DFT results

Formula, Symmetry, System, Method, Theoretical energy band gap [eV]
Li3NbS3Te, R3m, +2% biaxial strain in the (0001) plane, r²SCAN, 2.53
CuAlI4, I-4, -, rSCAN, 3.04
K2S (potassium sulfide), P4_2/mnm, -, DD-r2SCANH, 3.65
Sc2MoAl2Ga, C2/m, -, WC, 0.00